a-InGaZnO4 (cooling rate 3 K/ps), Zn atom (bonded to 4 O; 3.16 Å from the defect) at an O vacancy (charge 0; the missing O was bonded to 2 In and 1 Ga; nearest metals Ga at 1.5 Å, In at 1.8 Å, In at 2.4 Å, Zn at 3.2 Å and Zn at 3.2 Å) by r²SCAN (remark: such values missed their lab check; a learned potential made the glass) -> C_Q(⁶⁷Zn) 20.3 MHz, EFG asymmetry parameter η 0.57